DFT results

Hf2Sb [I4/mmm] was studied in DFT-PBEsol, where its cell volume per atom equals 21.1 Å³/atom.